DFT results

Within r2SCAN, MgSr₂Al₇ (space group No. 115) (lattice parameters set to MgLa₂Al₇ values) (remark: doubtful) is found to have a density of states within about 0.2 eV of the Fermi level of 0.226 states/eV per atom. Ba₄As₂BrI (space group No. 166) was studied in LAK (remark: doubtful: it includes the strain energy of another functional's geometry), where its energy of formation equals -1.82 eV per atom. TiSnPtS₆ (space group No. 146) (at a pressure of 4 GPa) was studied in rVV10 (remark: without LO-TO splitting), where its top optical phonon equals 324 cm⁻¹. HfRhCuSi₂ (space group No. 119) was studied in revTPSS, where its energy of formation equals -0.74 eV per atom.